Within r2SCAN+D4, a Ga atom occupying a Zn lattice site in La2Zn2In3 in P21/m (substituted fraction x = 1/8) (remark: doubtful: the average over energy may be far from the value at the Fermi level itself, and can even change the other way) is found to have an electronic density of states near the Fermi level (within about 0.4 eV) of 0.381 states/eV per atom.
The (010) surface of YCuO3 in Pbcm (12.1 Å film) was studied in SCAN+rVV10, where its electron affinity (EA) equals 4.90 eV.
A Se atom occupying an As lattice site in AsP3 in R3m (substituted fraction x = 1/16) was studied in HSE06+D3(BJ), where its electronic density of states near the Fermi level (within about 0.4 eV) equals 0.134 states/eV per atom.
Within r2SCAN, a (110)-oriented TiPt2Al surface in P4/mmm (slab thickness = 6.0 Å) is found to have an electron work function of 4.56 eV.
A (11-20) film of BaRhCu2 (about 8 Å thick (on the ordered crystal's own axes), with Ag for the outermost Cu) was studied in HSE06, where its theoretical E_gap equals 0.00 eV.
Within PBEsol, Sc12FeRu17Sn6 in P-31m is found to have an electronic density of states near the Fermi level (within about 0.4 eV) of 0.762 states/eV per atom, a degree of spin polarisation around EF of -10.82 % and a largest single-site spin moment (m_max) of 2.053 μ_B.
Within r2SCAN, a neutral Hf vacancy (site 2 of 2) in Hf2TiGeO8 in P2 (36-atom cell) (remark: doubtful: two programs disagree under PBEsol) is found to have a theoretical E_gap (HOMO-LUMO) of 0.781 eV.
Within MACE-MPA-0 (machine-learned potential), IrCo2Al in P4/mmm (remark: doubtful: it relaxed to a cell whose proportions differ from the given one's by over 8%) is found to have an elastic stiffness constant C44 of 152.4 GPa, a Poisson's ratio from the Hill-averaged bulk and shear moduli of 0.299, an isotropic aggregate VP of 5.232 km s⁻¹, an isotropic aggregate VS of 2.803 km s⁻¹ and a Debye temperature from elastic wave velocities of 403.6 K.
Within r2SCAN+D3(BJ), a neutral Se vacancy (site 1 of 6) in ordered HfS0.25Se1.5Te0.25 in P3m1 (calculated in a cell of 36 atoms) is found to have an average outward displacement of the defect's nearest neighbors of 0.369 angstrom and a largest host-atom relaxation distance of 0.390 angstrom.
a (010)-oriented VMo2 surface in Cmcm (slab thickness = 13.0 Å) was studied in GAM (remark: doubtful: it includes the strain energy of another functional's geometry), where its surface energy σ equals 3.35 J/m^2.
Within PBEsol, a Mo atom occupying a Ni lattice site in NiSi in Pmmn (substituted fraction x = 1/16) is found to have a substitutional energy of 1.00 eV.
a (110)-oriented HfNi8 surface in I4/mmm (slab thickness = 10.7 Å) was studied in HISS, where its theoretical E_gap equals 0.00 eV.